When an O atom (neighbours Ga at 1.75 Å (which has 3 O), In at 2.15 Å (5 O), In at 2.26 Å (7 O); 2.79 Å from the defect) at an O vacancy (charge +2; the missing O was bonded to 2 Ga; nearest metals Ga at 2.2 Å, Ga at 2.7 Å, Ga at 2.9 Å, In at 3.4 Å and In at 3.5 Å) in indium gallium oxide (amorphous, 1 In per 2 Ga) (spectral broadening 1 eV, measured ZnO peak used as the energy calibration standard) is calculated with LAK with a full core hole on r2SCAN geometries (remark: such values missed their lab check; a learned potential made the glass), the O K-edge onset energy (σ = 0.25 Mb) is 530.42 eV, the E_centroid (O K-edge XAS, 528–548 eV) is 538.50 eV, the O K-edge NEXAFS peak position (1st of 7) is 531.0 eV, the E_peak (O K-edge XAS, 2nd of 7 peaks) is 532.2 eV, the position of the 3rd of 7 oxygen K-edge X-ray absorption peaks is 534.0 eV and the X-ray absorption peak energy Ep (O K edge, 4th of 7 peaks) is 537.3 eV.